Calculated properties

Compound	Symmetry	Method	Electronic DOS in a window of about ±0.4 eV centered on the Fermi energy [states/eV per atom]
NbRu5PtAl5	I-4m2, No. 119	MS0	0.366
MoReS4	Pmmn, No. 59	mBEEF	0.420